Simulation summary

Formula & Symmetry & System & Functional & Remark & Result \\
\hline
In3Se4 & Fd-3m, #227 & - & rMS-RPBEl & - & D(E) averaged from about 0.4 eV below to about 0.4 eV above EF 0.328 states/eV per atom \\
CoPtGe2 & P21/m & - & MS-B86bl & - & D(E) averaged from about 0.4 eV below to about 0.4 eV above EF 0.272 states/eV per atom \\
TiMo7 & P4/mmm & neutral Ti-on-Mo antisite (site 4 of 4), 32-atom cell & DFT-PBEsol & - & D(E) averaged from about 0.4 eV below to about 0.4 eV above EF 0.593 states/eV per atom \\
MgYSn2 & I-42m, #121 & neutral Mg self-interstitial, 32-site supercell & BLYP & - & D(E) averaged from about 0.4 eV below to about 0.4 eV above EF 0.307 states/eV per atom \\
Mn2CoSn & F-43m, #216 & Zn dopant on a Mn site (next to 4 Co and 4 Mn), site fraction 1/16 & DFT-PBEsol & doubtful: the cells may be in different spin or electronic states, so their differences needn't come from the stated change & D(E) averaged from about 0.4 eV below to about 0.4 eV above EF 0.921 states/eV per atom; spin polarization near the Fermi level 0.75 %; net spin magnetisation per cell 26.56 μ_B; largest on-site spin moment 3.084 μ_B \\
SrMg2Zn2Ge2 & R-3m, #166 & Sb dopant on a Ge site, site fraction 1/8 & DFT-r2SCAN & - & D(E) averaged from about 0.4 eV below to about 0.4 eV above EF 0.250 states/eV per atom \\
A-site-ordered perovskite SrFe4Cu3O12 & - & - & r²SCAN+rVV10 & - & D(E) averaged from about 0.4 eV below to about 0.4 eV above EF 0.237 states/eV per atom; spin polarization near the Fermi level 12.48 %; largest on-site spin moment 3.248 μ_B \\
barium disilicide (BaSi2) & C2/m, #12 & Ga dopant on a Si site (site 2 of 2), site fraction 1/16 & DFT-HSE06 & doubtful: the average over energy may be far from the value at the Fermi level itself, and can even change the other way & D(E) averaged from about 0.4 eV below to about 0.4 eV above EF 0.285 states/eV per atom \\
Co3NiCu4 & P3m1, #156 & - & DFT-PBEsol & - & D(E) averaged from about 0.4 eV below to about 0.4 eV above EF 0.952 states/eV per atom; spin polarization near the Fermi level -59.93 %; largest on-site spin moment 1.604 μ_B \\
Sn7Ge2Si5 & Imm2, #44 & In dopant on a Sn site (site 6 of 7), site fraction 1/14 & DFT-PBEsol & doubtful: it relaxed to a cell whose proportions differ from the given one's by over 8% & D(E) averaged from about 0.4 eV below to about 0.4 eV above EF 0.153 states/eV per atom \\
WMo3S2Te6 & Pm & Bi substituting for Mo (site 3 of 3), 1 in 6 & HSE12s & - & D(E) averaged from about 0.4 eV below to about 0.4 eV above EF 0.226 states/eV per atom \\
Sc4SbTe4 & C2/m, #12 & neutral Te vacancy (5-fold site), 27-site supercell & DFT-r2SCAN & - & D(E) averaged from about 0.4 eV below to about 0.4 eV above EF 0.454 states/eV per atom \\
A15 V3Al & - & - & DFT (LDA) & - & D(E) averaged from about 0.4 eV below to about 0.4 eV above EF 1.490 states/eV per atom; spin polarization near the Fermi level -2.42 %; largest on-site spin moment 0.124 μ_B \\
Sr3Cu4As4 & P-3m1, #164 & neutral As vacancy (3-fold site), 33-site supercell & DFT-PBEsol & - & D(E) averaged from about 0.4 eV below to about 0.4 eV above EF 0.383 states/eV per atom \\
VCo7 & Fm-3m, #225 & Ta dopant on a vanadium site, site fraction 1/4 & r²SCAN+rVV10 & doubtful & D(E) averaged from about 0.4 eV below to about 0.4 eV above EF 0.795 states/eV per atom; spin polarization near the Fermi level -70.00 %; net spin magnetisation per cell 38.26 μ_B; largest on-site spin moment 2.068 μ_B \\
La2Ag2Al3 & C2/m, #12 & Si dopant on an Al site (5-fold site), site fraction 1/12 & DFT (LDA) & - & D(E) averaged from about 0.4 eV below to about 0.4 eV above EF 0.608 states/eV per atom \\
CaNbGe & I4/mmm, #139 & - & HISS & - & D(E) averaged from about 0.4 eV below to about 0.4 eV above EF 0.471 states/eV per atom \\
Ba2CaBiO6 & R-3, #148 & Cd dopant on a Ca site, site fraction 1/4 & DFT-PBEsol & - & D(E) averaged from about 0.4 eV below to about 0.4 eV above EF 0.815 states/eV per atom \\
ScCu2O4 & C2/c & Zr substituting for Sc, 1 in 4 & r²SCAN+D3(BJ)-ATM & doubtful: the cells may differ in a second way, such as a distortion that only some of them made, so their differences needn't come from the stated change & D(E) averaged from about 0.4 eV below to about 0.4 eV above EF 0.235 states/eV per atom \\
CeCu2In & Fm-3m & - & DFT-HSE06 & - & D(E) averaged from about 0.4 eV below to about 0.4 eV above EF 0.298 states/eV per atom \\
Nb5Te4 & I4/m & - & HSEsol & - & D(E) averaged from about 0.4 eV below to about 0.4 eV above EF 0.472 states/eV per atom \\
In2BiO5 & C2/c, #15 & Cl dopant on an O site (next to 2 Bi and 2 In), site fraction 1/20 & rev-vdW-DF2 & doubtful: the average over energy may be far from the value at the Fermi level itself, and can even change the other way & D(E) averaged from about 0.4 eV below to about 0.4 eV above EF 0.209 states/eV per atom \\
LiW15 & R-3m, #166 & close dopant pair & DFT-PBEsol & - & D(E) averaged from about 0.4 eV below to about 0.4 eV above EF 0.494 states/eV per atom \\
Ni4AgCu4Sn3 & Cm, #8 & Al dopant on a Sn site (next to 2 Ag, 6 Cu and 4 Ni), site fraction 1/9 & DFT-PBEsol & - & D(E) averaged from about 0.4 eV below to about 0.4 eV above EF 0.497 states/eV per atom \\
Y2Fe2CSi2 & C2/m, #12 & - & SCAN & - & D(E) averaged from about 0.4 eV below to about 0.4 eV above EF 0.435 states/eV per atom \\
Mg3Rh3Ge & R-3m & neutral Ge vacancy, 28-atom cell & DFT-HSE06 & - & D(E) averaged from about 0.4 eV below to about 0.4 eV above EF 0.222 states/eV per atom \\
fluorite-type platinum dialuminide & - & - & DFT-r2SCAN & - & D(E) averaged from about 0.4 eV below to about 0.4 eV above EF 0.378 states/eV per atom \\
Mg2ScZn9 & C2/m, #12 & neutral Mg vacancy, 36-site supercell & DFT-r2SCAN & - & D(E) averaged from about 0.4 eV below to about 0.4 eV above EF 0.334 states/eV per atom \\
YScIr6B & F-43m, #216 & - & DFT-r2SCAN & - & D(E) averaged from about 0.4 eV below to about 0.4 eV above EF 0.456 states/eV per atom; shear modulus (VRH average) 133.0 GPa; VRH Young's modulus 339.5 GPa; E_mix (ref. Sc2Ir6B and Y2Ir6B, both Fm-3m) 12.40 meV per atom; Poisson's ratio νH in the Hill approximation 0.276; polycrystalline longitudinal elastic wave velocity vl 5.158 km/s \\
MoVS4 & - & sheet & N12 & - & D(E) averaged from about 0.4 eV below to about 0.4 eV above EF 0.550 states/eV per atom \\
ordered Ge1.5Si3.5C & P3m1, #156 & neutral Si vacancy (site 7 of 7), 48-site supercell & DFT-r2SCAN & - & D(E) averaged from about 0.4 eV below to about 0.4 eV above EF 0.145 states/eV per atom \\
NiAgCuAl4 & Pm, #6 & - & AM05 & - & D(E) averaged from about 0.4 eV below to about 0.4 eV above EF 0.357 states/eV per atom \\